Simulation summary

stannite CdCu2SiTe4 [I-42m], under biaxial strain of -4.5% in the (100) plane by HSE06 → computed electronic band gap 1.14 eV
ordered Cs0.5Rb0.5AgS0.5Se0.5 [Amm2] by HSE06 (remark: doubtful) → hole effective mass (harmonic mean over directions) 1.380 m_0
ordered CdSn0.5Ge0.5PBi [C2] by PBEsol → volume per atom 28.9 Å³ per atom
C5H7N3O3 [P2_1/c], at 4 GPa by r2SCAN+rVV10 → computed min. direct gap 2.203 eV
ordered In0.8Ga0.2P0.2As0.8 [Imm2] by SevenNet-0 (machine-learned potential) → Debye temperature (elastic) 219.4 K
ordered In0.4Ga0.6P0.6Sb0.4 [R3m] by PET-OMAD-S (machine-learned potential) (remark: without LO-TO splitting) → highest-frequency Γ mode without LO–TO splitting 348 cm^-1
Al4Nb3 [Immm] by SCAN → computed electronic band gap 0.00 eV
Ba2INi [P2_1/m], same cell size and shape as Sr2NiI by PBEsol+DMFT → maximum PM-phase persistent d-shell moment 0.005 μ_B, largest instantaneous d-electron local moment 0.450 μ_B, QP mass enhancement 1.000